First-principles data

Within MACE-MPA-0 (machine-learned potential), Au$_3$AgPd$_4$V$_4$ [#5] (under biaxial strain of +1% in the (001) plane) is found to have a volume of 15.6 Å³/atom.
Zn$_2$Pb$_4$Se$_3$Te$_3$ [#12] was studied in DFT-PBEsol, where its volume equals 27.5 Å³/atom.
Within DFT-PBEsol, CuNiH$_6$ [#148] is found to have a volume of 6.4 Å³/atom.
Within SevenNet-0 (machine-learned potential), Ni$_4$Ru$_2$WNbSi$_{10}$ [#5] (pressurized to 4.5 GPa) is found to have a volume of 14.0 Å³/atom.